First-principles data

Crystal & Space group & Case & lab value & Functional & Remark & Result \\
\hline
Co9S8 & #139 & P atom occupying a S lattice site (5-fold site), 1 out of 16 & - & DFT-LDA & doubtful: it includes the strain energy of another functional's geometry & substitution energy 0.39 eV \\
ordered InP0.5Sb0.5 & #156 & - & - & GGA-PBE & - & formation energy -0.11 eV/atom \\
(110) ZnTe surface & - & 17.3 Å thick & bulk ZnTe (F-43m): band gap = 2.28 eV (298 K) & r²SCAN & - & calculated smallest direct gap 2.065 eV \\
In3Ga2P2As3 & R3m & - & - & GGA-PBE & - & formation energy -0.25 eV/atom \\
ordered MoS0.5Se1.5 & #10 & 2D sheet, 1 layer thick & - & PET-OMat-S+D3(BJ) (machine-learned potential) & - & cleavage energy 0.54 J/m2 \\
(100) CuNbO3 surface & #12 & 5.1 Å thick & - & AM05 & - & ionization potential 6.19 eV \\
(010) ordered NbAs0.5P0.5 surface & #44 & 6.8 Å thick & - & GGA-PBE & doubtful: it includes the strain energy of another functional's geometry & surface energy 2.38 J/m2 \\
ordered Ga0.5Al0.5Te & #156 & 2D sheet, 1 layer thick & - & PBE+D3(BJ) & doubtful & ionization potential 5.51 eV \\